First-principles data

Within HSE06 on r2SCAN geometries, an O atom (bonded to 3 In; to 3 In and 1 Zn without the defect; 2.25 Å from the defect) at an O vacancy (charge +2; the missing O was bonded to 4 In; nearest metals In at 2.1 Å, In at 2.4 Å, In at 2.4 Å, In at 2.7 Å and In at 3.6 Å) in amorphous oxide with a metal composition of In:Ga:Zn = 10:1:1 (remark: such values missed their lab check; a learned potential made the glass) is found to have a C_Q (e²qQ/h) of ¹⁷O of 5.29 MHz. Within DD-PBE0 on r2SCAN geometries, interstitial Co in amorphous MgAl2O4 (E_F halfway between the valence and conduction band edges) (remark: not checked against measurements; a learned potential made the glass) is found to have a ground-state charge state of 2 e. Within ωB97X-D3(BJ), the complex between the products Si(NH2)2(OCH3)2 and CH3OH of the gas-phase Si(NH2)(OCH3)3 + NH3 protolysis (singlet spin state) is found to have a Si–O distance (bond broken in the reaction) of 3.41 Å, a Mayer bond order (MBO) of the Si–O bond cleaved during the reaction of 0.04, a H–N distance (bond broken in the reaction) of 2.05 Å, a Mayer bond order (MBO) of the H–N bond cleaved during the reaction of 0.06, a r(Si–N) for the bond made in the reaction of 1.72 Å and a MBO of the Si–N bond that forms in the reaction of 1.16. The Zr_Al–La_Al center in α-Al2O3 (charge 0, spin 1/2, about C3 symmetry, nucleus: Al with 6 O at 1.84 to 2.01 Å, 3.56 Å from the atom with the most spin, mean of 3 alike) was studied in r2SCAN on HSE06 geometries (remark: the isotropic part lacks core polarization), where its isotropic ²⁷Al HFCC equals 3.21 MHz and its ²⁷Al anisotropic hyperfine constant b (A∥ = a + 2b) equals 0.52 MHz.